compound	symmetry	case	functional	remark	result
bare Ru(0001) slab	-	surface Ru atom (bonded to 9 Ru, and to Cl of the adsorbate; level with the adsorbate-free surface's top heavy atom; one of 3 alike) beside reacted SiMe3Cl (split into C3H9Si (on Ru) and Cl (on Ru)), coverage 0.99 per nm²	r2SCAN on r2SCAN+rVV10 geometries	other products may be lower	ground-state Bader charge of Ru 0.08 e; final-state partial charge on Ru from Bader analysis, including the charge of the core hole -0.20 e
SiBr2 adsorbed on Si-terminated C54-TiSi2(111)	-	-	rev-vdW-DF2	this method missed its lab check on binding energies; some starts fell apart, so it may be short-lived	free energy of adsorption with harmonic vibrational contributions at 200 °C and 10 Pa -0.70 eV; free energy of adsorption with harmonic vibrational contributions at 300 °C and 10 Pa -0.44 eV; free energy of adsorption with harmonic vibrational contributions at 400 °C and 10 Pa -0.18 eV
a-Si<sub>3</sub>N<sub>4</sub> with an areal density of 4.3 per nm² for NH<sub>2</sub> and 4.3 per nm² for NH	-	reaction N-H* + HfCp(NMe2)3 → N-Hf(C5H5)(NMe2)2* + HNMe2 (HfCp(NMe2)3 = (cyclopentadienyl)tris(dimethylamido)hafnium) at a full inhibitor layer of methanesulfonic acid (bound by MeSO3H + NH2* → CH3SO3* + NH3; 3.4 per nm²), 1.16 nm² cell, gas at 10 Pa	transition-state theory on HSE06-D3(BJ)//r2SCAN+rVV10	not checked against measurements; a spectator ligand has slipped on or left its metal; from a constrained structure, not a true saddle; its edge-sharing tetrahedra may be unusually reactive; one patch of a glass that a learned potential made; the slab has a lower form; with estimated vibrations	Arrhenius activation energy at 250 °C, relative to the adsorbed state 2.55 eV; log10 of the rate constant from the adsorbed state in s⁻¹ at 250 °C -13.6; log10 of the reaction probability per impingement at T = 250 °C -26.1
cubic MgO	Fm-3m, no. 225	Mg recoil, bonded to 6 O, 184-atom cell at 0 K, kicked about 3° off [100], 3° from pointing at a bonded neighbour, on a line that passes 0.1 Å from the O atom 2.1 Å ahead	r2SCAN molecular dynamics	-	highest kinetic energy reached by any atom except the primary knock-on atom after a recoil of 11.9 eV 5.7 eV; highest kinetic energy reached by any atom except the primary knock-on atom after a recoil of 20.6 eV 11.2 eV; highest kinetic energy reached by any atom except the primary knock-on atom after a recoil of 29.7 eV 17.6 eV; highest kinetic energy reached by any atom except the primary knock-on atom after a recoil of 42.8 eV 27.1 eV; highest kinetic energy reached by any atom except the primary knock-on atom after a recoil of 51.4 eV 33.3 eV; highest kinetic energy reached by any atom except the primary knock-on atom after a recoil of 61.6 eV 41.0 eV
Cu substituting for one Al atom at a depth of 2.1 Å in Al/Ru-terminated RuAl(110)	-	-	rev-vdW-DF2	this method missed its lab check on pure metals	substitutional energy of Cu at the Al site (μ_Cu and μ_Al from the pure solids) 2.18 eV; segregation energy ΔE<sub>seg</sub> referenced to a like site 4.2 Å beneath the surface (negative values favour this site) 0.00 eV
dried amorphous SiO<sub>2</sub> surface with strained, exposed Si and a free OH density of 1.4 nm⁻²	-	F atom (bonded to Si of the surface; F-surface Si 1.58 Å) of reacted NF3 (split into FNO (with O from the slab, with no bond to the surface) and 2 × F (on Si)), coverage 0.69 per nm²	HSE06 ΔSCF on r2SCAN+rVV10 geometries	not checked against measurements; one small patch, and a learned potential made the glass; the surface is metastable, as it has a lower form; other products may be lower	F 1s CLS vs. N-bonded F in gas-phase NF<sub>3</sub> -2.33 eV
wz-GaN with a cation-site Sc concentration of 45.8%	-	stress-free, one quasi-random Ga26Sc22N48 cell	hybrid DFT (HSE06)	this method missed its lab check	calculated electronic band gap (counting any defect levels) 3.9 eV
Σ3 (112)[1-10] symmetric tilt CSL boundary in CsCl-type IrAl with Ir substituted by Al	-	substituting for Ir 1.4 Å from the boundary plane, one antisite atom per 0.88 nm²	DFT (r2SCAN)	not checked against measurements	segregation energy E<sub>seg</sub> (zero: solute substituting in bulk IrAl, negative: bound) -1.13 eV
ZrCl<sub>4</sub> on unpassivated hexagonal La<sub>2</sub>O<sub>3</sub>(0001)	-	coverage 0.83 per nm², intact	r2SCAN+rVV10	-	net Bader charge of the adsorbate -0.34 e; adsorption-induced vacuum level shift 0.97 eV
the aqueous equilibrium [VO2(OH)2]⁻ + C3H4O4 ⇌ [VO2(C3H2O4)(H2O)]⁻ + H2O	-	ligand, in any protonation state: malonate	r2SCAN-D4/SMD//B3LYP-D4 with 12 explicit outer waters	not checked against measurements, and ωB97M-V/SMD's mean absolute error on binding constants is 1.8 log units	base-10 logarithm of the equilibrium constant at 25 °C 1.3
α-GeTa<sub>3</sub>	-	r2SCAN structure	DFT (PBEsol)	-	average Fermi velocity 1.78 ×10⁵ m/s
defect of charge +2 consisting of holes self-trapped as a peroxide in a loosely packed amorphous InGaZnO<sub>4</sub> network of density 5.53 g/cm³	-	on atoms within a few Å of an O site at the top of the valence band, originally bonded to Ga at 1.95 Å, Zn at 1.97 Å, Zn at 2.04 Å, Zn at 2.08 Å, Fermi level at the conduction band minimum, against the perfect film	hybrid DFT (HSE06)	a learned potential made the glass; not checked against measurements, and a related check on crystals missed; one site in one model	defect formation energy, q = +2 3.10 eV
a-Ru<sub>65</sub>Al<sub>35</sub>	-	melt-quenched	DFT (PBEsol)	a learned potential made the glass	closest Al···Al contact 2.47 Å; Al–Ru distance of closest approach 2.38 Å; closest Ru···Ru contact 2.36 Å
reaction chain-C6* → CCCCC* + C* on Si-terminated IrSi(011) (axes b < a < c)	-	chain-C6: a chain of bare carbon atoms	rev-vdW-DF2	not checked against measurements	energy change of the surface reaction, each species adsorbed on its own 1.15 eV
clean Mo(110) vs. a-Si<sub>3</sub>N<sub>4</sub> bearing 4.3 NH<sub>2</sub>/nm² and 4.3 NH/nm²	-	initial uptake of bis(tert-butylimido)bis(dimethylamido)molybdenum after the inhibitor bis(dimethylamino)dimethylsilane (100 Pa; a full layer wherever it stays), precursor at 10 Pa	transition-state theory on rev-vdW-DF2//r2SCAN+rVV10 (no better than guessing on published processes)	this method missed its lab check on sticking probabilities; first steps on ideal surfaces, not a film's selectivity; one patch of a glass that a learned potential made; the slab has a lower form; this approach missed its lab check on selectivity; uptake on Mo(110) is rough	base-10 logarithm of the uptake rate on Mo(110) relative to Si<sub>3</sub>N<sub>4</sub> at 150 °C -37.1; base-10 logarithm of the uptake rate on Mo(110) relative to Si<sub>3</sub>N<sub>4</sub> at 250 °C -30.3; base-10 logarithm of the uptake rate on Mo(110) relative to Si<sub>3</sub>N<sub>4</sub> at 350 °C -25.6
H-covered 4H-SiC(0001) with bilayer steps	-	band of the bend of CH bonded to three Si (4 modes per cell) at the reacting site before the step H* + H* → H2(g) (at two neighbouring atoms of a step's edge (C-H and C-H); with very narrow terraces), 2.6 nm² cell	r2SCAN+rVV10	not checked against measurements	integrated IR absorption intensity per cell, polarised along the surface normal 26 km/mol